Simulation summary

Crystal, Space group, Method, Remark, Result
La2YGa3Al2O12(110) surface, I4_1/acd, r²SCAN, may be polar, surface energy per unit area 1.7 J m⁻²
Li2MgGa, F-43m, r²SCAN, -, crystal density 2.62 g/cm^3; energy above the convex hull of competing phases 6 meV per atom; cohesive energy (E_coh) 2.18 eV/atom; density of states at the Fermi energy 0.28 per eV per atom